Q: What does rev-vdW-DF2 give for the band of the bend of CH bonded to two C and Zr (the 2nd highest in wavenumber of 6 such; one mode per cell) at the reacting site after the step O-SiMe3* + ZrCp(NMe2)3 → O-Zr(C5H5)(NMe2)2* + SiMe3(NMe2) (earlier: SiMe3(NMe2) binds at O-H and loses NMe2 as HNMe2) on SiO2(101) (α-cristobalite, 4.9 single silanols/nm²) (1.6 nm² cell) (remark: not checked against measurements; the product may have lower forms)?
A: The absolute IR intensity A per cell (E-field perpendicular to the surface) is 0.0 km/mol.

Task: estimate the r2SCAN+rVV10 on rev-vdW-DF2 geometries result for an ordered monolayer of the thiol C12H10S (R-SH → RS* + ½ H2, R = biphenyl-4-yl) on pristine (111) facet of Ir (3.93 molecules per nm², 2 per cell) (remark: this kind of calculation missed its lab check; such changes were mostly too negative).
Answer: work function change upon coating -1.97 eV

Q: What does DFT-r2SCAN give for substitutional Ge on the Ru site in amorphous Ru50Ti50 (mean over sites) (remark: this method missed its lab check; a learned potential made the glass; sites were chosen for an easy hop of the host's atom)?
A: The vacancy-hop activation energy relative to Ru self-diffusion (migration barrier difference minus binding energy) is -0.27 eV.

Q: What does DFT-HSE06 give for Ni on Hf's site in HfO2 (P42/nmc) (with the pure elements as reservoirs) (remark: a hybrid suits this metal reservoir poorly; not checked against measurements)?
A: The ΔEf(q = -2) with the Fermi energy at the VBM is 13.38 eV, the ΔEf(q = -3) with the Fermi energy at the VBM is 18.24 eV and the ΔEf(q = -4) with the Fermi energy at the VBM is 23.85 eV.

Task: estimate the DFT-r2SCAN result for one impact of a neutral 5 eV F atom on bromine-terminated silicon (100) in the 2×1 reconstruction (one Br at each end of every dimer) (incident along the normal, on a line that passes 0.93 Å from Br 2.1 Å above the top and 0.70 Å from Si at the top, slab at 0 K, at the moment of the greatest force on the projectile) (remark: not checked against measurements; one trajectory, not a mean).
Answer: potential energy V (zero for the slab at rest with the projectile far away) 2.39 eV

Q: What does DFT-r2SCAN give for a substitutional Se impurity in cubic diamond (C) (net spin 1 μB at charge +1 and 0 μB at charge 0) (remark: such values missed their lab check)?
A: The Franck–Condon relaxation energy in charge state +1 after a vertical transition from charge state 0 is 0.37 eV, the Huang–Rhys S of the final charge state +1 after a vertical transition at the geometry of charge state 0 is 7.4, the ħΩ (charge +1, +1/0 configuration coordinate) is 50 meV, the Franck–Condon relaxation energy in charge state 0 after a vertical transition from charge state +1 is 0.34 eV, the Huang–Rhys S of the final charge state 0 after a vertical transition at the geometry of charge state +1 is 6.5 and the ħΩ (charge 0, +1/0 configuration coordinate) is 53 meV.

Q: What does r2SCAN+rVV10 give for the band of the C-C stretch of CH3 bonded to C (mixed with the rock of CH3 bonded to C; O-C stretch of CH bonded to two C and O; the lower in wavenumber of 2 such; one mode per cell) at the reacting site after the step AlMe2(OiPr) → AlMe(OiPr)* + Me* on pristine Mo(110) slab (1.1 nm² cell) (remark: the product may have lower forms)?
A: The average length of the bonds undergoing the stretching vibration is 1.510 Å, the bond-projected interatomic force constant in Cartesian coordinates is 19.0 eV/Å² and the relative contribution of the named vibration to the band is 36 %.

Task: estimate the DFT-r2SCAN result for an O atom (bonded to 3 Ga; 3.94 Å from the defect) at interstitial H (charge -1; as a hydroxyl; nearest metals Ga at 2.5 Å, Ga at 2.6 Å, Ga at 3.1 Å, Ga at 3.1 Å and Ga at 3.2 Å) in amorphous Ga2O3 (remark: not checked against measurements; a learned potential made the glass; metals trap two of the electrons; includes a lasting rearrangement of the glass; without the cell's charged background, about 0.2 eV higher per unit of positive charge; with the core hole its sign may differ).
Answer: initial-state O 1s binding energy relative to the average for oxygen in the defect-free film 0.53 eV and O 1s BE shift (initial state only, same atom, defective minus pristine) 0.04 eV

Q: What does r2SCAN on HSE06 geometries give for a Mg–Si defect pair (Mg_Hf–Si_Hf) in HfZrO4 (Pc) (polar orthorhombic phase, Hf and Zr in alternate (001) planes, charge -1, spin 1/2, about C1 symmetry, nucleus: Si with 4 O at 1.60 to 1.69 Å and 1 Zr at 2.94 Å, part of the defect, 3.24 Å from the atom with the most spin) (remark: this charge is never the stable one)?
A: The spin-up minus spin-down electron count in the atom's Voronoi cell is -0.001 electrons.

Task: estimate the DD-r2SCAN result for a B dopant on a C site adjacent to a vanadium dopant on a Si site in 4H-SiC (P6_3mc) (in its lowest form at each charge) (remark: the pair may not be bound; not checked against measurements).
Answer: relaxation volume ΔV_rel of the -2 charge state, Fermi energy at the valence band edge 11.1 Å3, relaxation volume of the defect with charge -2, electron chemical potential at the CBM 10.1 Å3, dE_f/dε_∥ ((001) biaxial strain, tension positive, charge state -2, EF = E_VBM) -321 meV/% and strain derivative of the defect formation energy under uniaxial tension along [100], charge state -2, Fermi level at the VBM -128 meV/%

Task: estimate the r2SCAN on HSE06 geometries result for a B–N defect pair (B_Si–N_O) in HfSiO4 (I4_1/amd) (charge -1, spin 1/2, about Cs symmetry, nucleus: O with 1 B at 1.50 Å and 2 Hf at 2.10 to 2.18 Å, 2.56 Å from the atom with the most spin, mean of 2 alike).
Answer: e²qQ/h for ¹⁷O -3.77 MHz and spin-up minus spin-down electron count in the atom's Voronoi cell 0.022 electrons

Q: What does HSE06 on r2SCAN geometries give for a Zn atom (bonded to 4 O; to 5 O without the defect; 3.79 Å from the defect) at interstitial H (charge -1; as a hydroxyl; nearest metals Zn at 2.4 Å, Zn at 2.4 Å, Ga at 2.5 Å, Zn at 2.9 Å and Zn at 3.1 Å) in amorphous Ga-Zn mixed oxide with a molar Ga-to-Zn ratio of 1:2 (remark: such values missed their lab check; a learned potential made the glass; metals trap two of the electrons, and in HSE06 such forms are almost never as stable as charge +1; includes a lasting rearrangement of the glass)?
A: The ⁶⁷Zn NQCC (C_Q) is -16.3 MHz.

Q: What does optB88-vdW//rev-vdW-DF2 give for O3* dissociation to O2* + O* on C2H5/Ru(0001) with 2.9 C2H5 species/nm² (1.02 nm² cell) (remark: the same calculation in rev-vdW-DF2 missed its lab check on clean surfaces' barriers; an adsorbed state may be short-lived; it may split as it lands; the layer rearranges into a higher form than its reference, and a lower one may exist; the search may have missed a lower arrangement of the layer; no saddle, as the path falls straight to the products; a reactant or product has no intact minimum)?
A: The maximum energy along the proposed path relative to the separately adsorbed products is 3.32 eV.

Task: estimate the DFT-HSE06 result for a N–Y defect pair (N_O–Y_Al) in alpha-Al2O3 (R-3c) (charge 0, spin 1/2, about C1 symmetry, nucleus: O with 4 Al at 1.86 to 1.97 Å, 2.62 Å from the atom with the most spin).
Answer: principal component of A(¹⁷O) with the smallest absolute value -3.49 MHz, intermediate-magnitude principal value of the ¹⁷O hyperfine tensor -3.51 MHz, ¹⁷O HFC principal value Aii (greatest in magnitude) -20.9 MHz and core contribution to the ¹⁷O Fermi contact term 4.46 MHz

Q: What does DFT-r2SCAN give for an O vacancy near the interface of SiO2 on polar Al0.25Ga0.75N surfaces (3.0 Å into the amorphous SiO2 from interface 1, the metal face, (0001), of Al0.25Ga0.75N against SiO2, total charge 0, reaction: Si-Si + H2O → Si-OH + H-Si) (remark: one path at one site in one model; may include a change elsewhere in the stack; not checked against measurements)?
A: The activation energy of the forward reaction is 3.40 eV, the activation energy for the reverse reaction, Ea,r is 2.81 eV and the reaction energy is 0.59 eV.

Q: What does harmonic transition-state theory on RPBE//rev-vdW-DF2 give for dissociation of adsorbed Si3H8 into SiH3SiH2SiH2* and H* on the Ru/Si-terminated (110) surface of CsCl-type RuSi at a F precoverage of 12.3 nm⁻² (0.97 nm² cell) (remark: the layer has a lower arrangement that the search missed; the surface itself rearranges; counts from the reactant's rearranged layer; may include a further rebuilding of the surface)?
A: The log10 of the reactive sticking coefficient at 300 °C, neglecting site blocking by the layer is -18.2.

Task: estimate the DFT-PBEsol result for the K interstitial in zircon-type ZrSiO4 (in the lowest form on its migration path) (remark: not checked against measurements).
Answer: lowest eigenvalue of the elastic dipole tensor in charge state +1, with the Fermi level at the VBM (positive for lattice expansion) 7.7 eV, middle principal elastic dipole moment at charge +1, Fermi level at VBM (sign convention: positive expands the crystal) 22.8 eV and most positive principal value of the elastic dipole tensor for charge state +1, Fermi level pinned at the VBM (positive for an expansive defect) 24.0 eV

Task: estimate the HSE06 on r2SCAN geometries result for a Zn atom (bonded to 4 O; 2.74 Å from the defect) at interstitial H (charge +1; as a hydroxyl; nearest metals In at 2.4 Å, Zn at 2.4 Å, In at 2.7 Å, Zn at 2.7 Å and In at 2.7 Å) in amorphous In-Zn mixed oxide with a molar In-to-Zn ratio of 1:1 (remark: such values missed their lab check; a learned potential made the glass).
Answer: ⁶⁷Zn NQCC (C_Q) -20.2 MHz

Q: What does DFT-r2SCAN give for diffusion of interstitial Sb in BN (F-43m) (path: the lowest for long-range travel, charge +3) (remark: depends on the cell's size; a rival form or path lies close; not checked against measurements)?
A: The migration energy Em at ΔV/V0 = -1.5% (hydrostatic) is 6.462 eV, the migration energy Em at ΔV/V0 = +1.5% (hydrostatic) is 5.986 eV, the diffusion barrier with -2% equibiaxial strain applied in the (001) plane (most favourable orientation) is 5.878 eV, the diffusion barrier with +2% equibiaxial strain applied in the (001) plane (most favourable orientation) is 4.988 eV, the lowest migration barrier over all orientations with uniaxial stress along [110] giving -1% strain is 6.170 eV and the lowest migration barrier over all orientations with uniaxial stress along [110] giving +1% strain is 5.813 eV.

Q: What does DFT-HSE06 give for a N dopant on an O site in monoclinic ZrO2 (P2_1/c) (on the O site with 3 Zr neighbours at a mean 2.09 Å, net spin 1 μB at charge +2 and 0 μB at charge +1, in a metastable form at charge +1) (remark: it has rearranged away from the named sites; one charge is never the lowest (negative U); such values missed their lab check)?
A: The Franck–Condon relaxation energy in charge state +2 after a vertical transition from charge state +1 is 1.74 eV, the Huang–Rhys S of the final charge state +2 after a vertical transition at the geometry of charge state +1 is 59, the ħΩ (charge +2, +2/+1 configuration coordinate) is 26 meV, the Franck–Condon relaxation energy in charge state +1 after a vertical transition from charge state +2 is 1.28 eV, the Huang–Rhys S of the final charge state +1 after a vertical transition at the geometry of charge state +2 is 37 and the ħΩ (charge +1, +2/+1 configuration coordinate) is 30 meV.

Q: What does CCSD(T)//ωB97X-D3(BJ) give for the gas-phase dissociation GeH(OMe)3 → GeH(OMe)2 + OCH3 (remark: not checked against measurements)?
A: The bond dissociation energy at 0 K is 4.06 eV.

Task: estimate the harmonic transition-state theory on RPBE//rev-vdW-DF2 result for bond cleavage in CH3CH(CH3)OH* yielding CH3CH(CH2)OH* and H* on the (111) facet of Rh after preadsorption of 1.9 C5H4Et per nm² (1.57 nm² cell) (remark: may be too fast, as any rise to the separated fragments isn't counted).
Answer: log10 of the forward rate constant in s⁻¹ at 200 °C 3.1, log10 of the forward rate constant in s⁻¹ at 300 °C 4.7 and log10 of the forward rate constant in s⁻¹ at 400 °C 5.9

Task: estimate the r2SCAN+rVV10 on rescaled r2SCAN geometries result for sulfur trapped by the silicon vacancy in TiSi (Pnma) (S next to 7 Ti and 2 Si, including the vacancy's formation, S taken from H2S with release of H2, removed Si referred to the pure element) (remark: not checked against measurements).
Answer: solution energy without ZPE correction 0.36 eV and solution energy with zero-point vibrational energy (ZPVE) evaluated at the r2SCAN level 0.27 eV

Q: What does r2SCAN+rVV10 give for the reaction As-As + H2 → As-H + H-As of one molecule with one As-As bond in As2Se3 in non-crystalline form (at one 2.51 Å bond picked for a low transition state and as typical, with the attacked As bonded to 1 Se and 2 As, and the leaving As to 2 Se and 1 As at angles of 89° and 107° to the bond) (remark: this method missed its lab check on reaction energies; a learned potential made the glass)?
A: The change in Gibbs free energy on reaction at 1 bar per gaseous species and 25 °C is 1.06 eV, the change in Gibbs free energy on reaction at 1 bar per gaseous species and 400 °C is 1.52 eV and the change in Gibbs free energy on reaction at 1 bar per gaseous species and 900 °C is 2.12 eV.